Simulation summary

Crystal, Symmetry, System, Theory, Result
In2PN, P3m1, -, r²SCAN, formation energy per atom -0.06 eV/atom
Co4GeSi3, R3, at 4 GPa, SevenNet-0 (machine-learned potential), lowest optical phonon frequency at Γ (imaginary shown as negative) 155.2 cm⁻¹
MoV2NbS6, R3, "(0001) biaxial strain, ε = +0.5%", GGA-PBEsol, average volume per atom 16.1 Å³ per atom
Nb2WV2C5, R-3m, "(0001) biaxial strain, ε = -2%", PET-OMAD-S (machine-learned potential), ΔE vs. the undeformed cell 12.36 meV/atom; avg. in-plane stress (+ = tension) -10.37 GPa